Compound; Symmetry; System; Method; Remark; Highest zone-center phonon frequency [cm⁻¹]
Pd2CuAu; P3m1; -; DFT (PBEsol); without LO-TO splitting; 238
Ta3TiC4; P4/mmm; -; DFT (PBEsol); without LO-TO splitting; 696
Ga3AlP4; P3m1; -; PET-OMAD-S (machine-learned potential); without LO-TO splitting; 434
magnesium germanium nitride; R-3m; -; SevenNet-l3i5 (machine-learned potential); without LO-TO splitting; 653
Hf2CuAl; Fm-3m; -; PET-MAD-S 1.6 (machine-learned potential); without LO-TO splitting; 311
hcp yttrium; -; -; DFT (PBEsol); without LO-TO splitting; 154
alpha-magnesium dihydride; -; -; DFT (PBEsol); without LO-TO splitting; 1479
W2Al3; I4/mmm; -; PET-OMat-S (machine-learned potential); without LO-TO splitting; 356
half-Heusler magnesium silver antimonide; -; at a pressure of 1.5 GPa; PET-OMAD-S (machine-learned potential); without LO-TO splitting; 187
TaW2Nb; Pmmm; -; PET-OMAD-S (machine-learned potential); without LO-TO splitting; 250
GaAl2NP2; P3m1; -; PET-MAD-S 1.6 (machine-learned potential); without LO-TO splitting; 599
RuPtAgTi; F-43m; -; PET-OMAD-S (machine-learned potential); without LO-TO splitting; 201